compound & space group & system & method & remark & result \\
\hline
bare Cu(111) & - & reaction Hf(NO3)4 → HfN4O12* (with its ring open) at a full inhibitor layer of acetic acid (bound by AcOH → C2H3O2* + ½ H2; 6.7 per nm²), 1.48 nm² cell & rev-vdW-DF2//r²SCAN+rVV10 & not checked against measurements; the inhibitors move aside, over an unknown barrier & E(adsorbed products) − E(separated reactants) -0.65 eV \\
4H-SiC & - & nearest-neighbor V$_{\mathrm{C}}$–F$_{\mathrm{C}}$ pair, lowest formation energy configuration for each q & r2SCAN meta-GGA & not checked against measurements & (0/−) acceptor level above the valence band 1.86 eV; rate of change with pressure of E$_{T}$ − E$_{V}$ for the (0/-1) level 0 meV/GPa; pressure coefficient of E$_{C}$ − ε(0/-1) 2 meV/GPa \\
the gas-phase dissociative electron attachment e⁻ + GaEt3 → GaEt2 + C2H5⁻ & - & - & CCSD(T)//ωB97X-D3(BJ) & not checked against measurements & E$_{th}$ (thermochemical, 0 K) 3.28 eV \\
zinc-blende InP & F$\bar{4}$3m & Nb$_{\mathrm{In}}$ center, defects of charge +2 at 1 × 10²⁰ cm⁻³, no scattering by free electrons or holes & HSE06 (partly with r²SCAN force constants) + T-matrix and Boltzmann transport & the same calculation in r2SCAN missed its lab check on dopants that give free carriers; the defect's scattering is probably a little low; from a small supercell, whose images affect the defect strongly & mean phonon scattering rate at 0.5 THz due solely to defect-induced IFC changes 0.068 ns⁻¹; mean phonon scattering rate at 1 THz due solely to defect-induced IFC changes 1.8 ns⁻¹; mean phonon scattering rate at 1.5 THz due solely to defect-induced IFC changes 19 ns⁻¹; mean phonon scattering rate at 2 THz due solely to defect-induced IFC changes 54 ns⁻¹; mean phonon scattering rate at 3 THz due solely to defect-induced IFC changes 58 ns⁻¹ \\
Mo & Im-3m & free-standing 0.46 nm thick (111) film, 5 atomic layers & RPBE on rescaled r²SCAN geometries & this method missed its lab check on elements' work functions & work function Φ 3.70 eV \\
zinc-blende AlAs & F$\bar{4}$3m & O$_{\mathrm{As}}$ center & DD-RSH-CAM & - & r$_{min}$(O–Al), charge state q = +1 1.94 angstrom; distance of the O atom from the lattice site, charge +1 0.56 angstrom; r$_{min}$(O–Al), charge state q = 0 1.89 angstrom; distance of the O atom from the lattice site, charge 0 0.64 angstrom; r$_{min}$(O–Al), charge state q = -1 1.84 angstrom; distance of the O atom from the lattice site, charge -1 0.83 angstrom \\
amorphous GaZnO_x (Ga/Zn = 1/5) & - & O atom (neighbours Ga at 1.81 Å (which has 3 O), Zn at 1.94 Å (4 O), Zn at 2.02 Å (4 O); 2.66 Å from the defect) at an O vacancy (charge +1; the missing O was bonded to 2 Ga and 1 Zn; nearest metals Ga at 1.4 Å, Ga at 1.7 Å, Zn at 2.6 Å, Zn at 3.1 Å and Zn at 3.2 Å) & HSE06 on r²SCAN geometries & a learned potential made the glass; the structure isn't a minimum in HSE06; this form is never the stable one in HSE06 & s-projected atomic spin population (PAW sphere) 0.005 electrons; n$_{p}$↑ − n$_{p}$↓ within the atomic PAW sphere 0.097 electrons \\
zinc-blende BAs & - & F$_{\mathrm{As}}$ center, q = -1, S = 1/2, F relaxed off-site, no electron-phonon scattering, defect density 1e20 cm⁻³, RTA at 300 K & PBEsol (partly with r²SCAN force constants) + T-matrix and Boltzmann transport & the same calculation in r2SCAN missed its lab check on dopants that give free carriers; leaves out scattering by the defect's spin or reorientation & phonon frequency f_50 at 50% of the accumulated κ$_{ph}$ 1.7 THz; phonon mean free path (MFP) at which cumulative κ reaches 50% of the total 730 nm \\